Calculated properties

[B3LYP-D4/C-PCM] the third transition state in the aqueous cleavage of the Si-O bond of SiF3-OSi(OH)3 (a cluster model of SiO2) by HF2⁻, 3 further explicit waters, etchant at 1 mol/L, associative path; at this point: H transfer: Si–O(leaving group) distance = 1.859 Å, magnitude of the imaginary vibrational frequency = 554 cm-1